compound & space group & case & functional & remark & E_form [eV] \\
\hline
CaCuO2 & P4/mmm & neutral Ca-on-Cu antisite, 32-atom cell, from the pure elements & SevenNet-l3i5 (machine-learned potential) & - & -2.8 \\
WMoS2Se2 & P3m1 & neutral Se vacancy (site 3 of 4), 36-atom cell, from the pure elements & MACE-MPA-0+D3(BJ) (machine-learned potential) & - & 2.6 \\
rhombohedral Sb2Te3 & R-3m & neutral Sb vacancy, 35-atom cell, Sb-rich & r²SCAN+D3(BJ) & doubtful & 1.4 \\
TiSiC2 & #186 & neutral C interstitial, 32-atom supercell, elemental reference states & MACE-MPA-0 (machine-learned potential) & - & 1.2 \\
ordered Hf0.25Zr0.5Ti0.25N & #139 & neutral Ti antisite on the Hf site, 32-atom supercell, elemental reference states & PET-OMAD-S (machine-learned potential) & - & 0.3 \\
ordered TiSi0.5Ge0.5 & #10 & neutral Ge-site vacancy, 24-atom supercell, elemental reference states & PBE & - & 1.8 \\
SnGeSSe3 & P3m1 & neutral S interstitial, 24-atom cell, from the pure elements & PET-MAD-S 1.6+D3(BJ) (machine-learned potential) & doubtful: the cell, or its vacuum, may be too small for this result & 0.5 \\
NiPd & #187 & neutral Pd-site vacancy, Ni-rich environment, 36 atoms per supercell & SCAN & doubtful: it includes the strain energy of another functional's geometry & -0.7 \\
AlGaInN3 & #8 & neutral N-site vacancy (next to 1 Al, 1 Ga and 2 In), 36-atom supercell, elemental reference states & PET-OMat-S (machine-learned potential) & - & 1.8 \\
SnCu2Au & #38 & neutral Sn-site vacancy (site 2 of 2), 32-atom supercell, elemental reference states & BLYP & doubtful: it includes the strain energy of another functional's geometry & -0.9 \\
GaCuGe2O6 & #146 & neutral O-site vacancy (4-fold site), 40-atom supercell, elemental reference states & LDA & - & 3.9 \\
Ni3PSn2Cl & R3m & neutral Sn vacancy (7-fold site), 28-atom cell, from the pure elements & PET-OMat-S (machine-learned potential) & - & 1.2 \\
ordered Sn0.1Ge0.9 & #8 & neutral Ge-site vacancy (site 5 of 9), Sn-rich environment, 30 atoms per supercell & LDA & doubtful: it includes the strain energy of another functional's geometry & 2.9 \\
ordered SnPtS3.5Se0.5 & #156 & neutral Sn-site vacancy (next to 6 S), 36-atom supercell, elemental reference states & PBE+D3(BJ) & - & 5.4 \\
GeCrTe3 & - & neutral Cr-site vacancy in a sheet, 30-atom supercell, elemental reference states & PET-OMat-S (machine-learned potential) & - & 2.1 \\
ScHfSi & P63/mmc & neutral Hf vacancy, 36-atom cell, from the pure elements & PET-OMAD-S (machine-learned potential) & - & 0.4 \\
Ag4In & P-6m2 & neutral Ag vacancy (site 5 of 5), 40-atom cell, In-rich & r²SCAN & doubtful: it includes the strain energy of another functional's geometry & 0.8 \\
AlGa2P2As & #156 & neutral As-site vacancy, 24-atom supercell, elemental reference states & LDA & doubtful: it includes the strain energy of another functional's geometry & 3.7 \\
Zn3Cd3S2Te4 & #156 & neutral S interstitial, 36-atom supercell, elemental reference states & PBE+D3(BJ) & doubtful: it includes the strain energy of another functional's geometry & 1.0 \\
Al6GaPAs6 & #44 & neutral Al-site vacancy (site 3 of 6), 28-atom supercell, elemental reference states & PBEsol+D3 & doubtful: it includes the strain energy of another functional's geometry & 4.1 \\
Ga3PAsSb & #156 & neutral Sb-site vacancy, 24-atom supercell, elemental reference states & PBEsol & - & 1.9 \\
Ba3CaH8 & Pm-3m & neutral Ba vacancy, 48-atom cell, from the pure elements & PBEsol+D3(BJ) & doubtful: it includes the strain energy of another functional's geometry & 6.3 \\
W3MoS7Se & P3m1 & neutral Se vacancy, 48-atom cell, from the pure elements & LDA & doubtful: it includes the strain energy of another functional's geometry & 2.8 \\
Al3Ni2Co & #164 & neutral Ni antisite on the Al site (next to 2 Co and 6 Ni), 36-atom supercell, elemental reference states & PBEsol & - & 1.2 \\
ordered In0.5Ga0.5Se & #156 & neutral Se-site vacancy (site 1 of 6), 36-atom supercell, elemental reference states & rev-vdW-DF2 & - & 3.0 \\
Ta2Zr3C5 & #12 & neutral C-site vacancy (site 2 of 3), 30-atom supercell, elemental reference states & PET-OMat-S (machine-learned potential) & - & 0.8 \\
Ti3TaSe8 & #164 & neutral Ti-site vacancy (site 2 of 2), 36-atom supercell, elemental reference states & optB88-vdW & doubtful: it includes the strain energy of another functional's geometry & 5.5 \\
ordered Sn0.5Ge1.5SiN4 & #6 & neutral Ge-site vacancy (site 1 of 3), 28-atom supercell, elemental reference states & PBE & - & 8.7 \\
Sb2SSeI2 & #31 & neutral H interstitial, 24-atom supercell, elemental reference states & MACE-MPA-0+D3(BJ) (machine-learned potential) & - & 0.3 \\
ordered Hf0.25Zr0.75O2 & #38 & neutral O-site vacancy (site 1 of 6), 24-atom supercell, elemental reference states & SevenNet-l3i5 (machine-learned potential) & - & 6.1 \\
rutile SnO2 & - & neutral O interstitial, O-rich environment, 24 atoms per supercell & r²SCAN & - & 2.6 \\
LiCoAs & P4/nmm & neutral As-on-Li antisite, 24-atom cell, from the pure elements & PET-OMat-S (machine-learned potential) & - & 1.6 \\